We ran r2SCAN+D3(BJ) on C8H10 [Pbca] ((100) biaxial strain, ε_∥ = -4.5%, ε_⊥ = 0) and found that its wavenumber of the lowest-lying optical phonon at the Brillouin zone centre (negative if imaginary) is 15.83 cm⁻¹.
We ran DFT-r2SCAN on Cr3Hf2Ta3C8 [P2/m] (under uniaxial strain of +4.5% in the [001] direction) and found that its DOS within ~0.4 eV of E_F is 0.331 states/eV per atom, its spin polarisation near the Fermi level is 40.44 % and its highest spin magnetic moment among all atomic sites is 2.458 μ_B.
When SiC2N4 [Pn-3m] (+3.6% biaxial strain in the (111) plane) is calculated with DD-PBE0 (remark: doubtful: the step to a band edge, which was taken from another method's bands, may not hold here), the calculated E_g is 7.27 eV.
When FePtBi6 [C2/m] is calculated with PET-OMat-S (machine-learned potential), the wavenumber of the lowest-lying optical phonon at the Brillouin zone centre (negative if imaginary) is 37.66 cm⁻¹.
We ran HISS on CuMn2Se4 [C2/m] and found that its calculated E_g is 0.00 eV.
We ran DFT-PBEsol on Nb8Ni3Pt [C2/m] and found that its DOS within ~0.4 eV of E_F is 0.826 states/eV per atom, its VRH shear modulus G is 70.20 GPa, its modulus of elasticity (Hill average) is 189.0 GPa, its Poisson's ratio ν_H in the Hill approximation is 0.346, its longitudinal acoustic velocity (polycrystalline average) is 5.470 km/s and its polycrystalline transverse sound velocity is 2.653 km/s.
When Mg2CuScS4 [Amm2] is calculated with DFT-PBEsol, the ΔE vs. I-42m order is 50.17 meV atom⁻¹.
We ran DFT-PBEsol on SrIr3Ga2 [P6/mmm] ([1-100], [11-20] shear strain component = +3.38%) (remark: doubtful) and found that its DOS within ~0.2 eV of E_F is 0.528 states/eV per atom.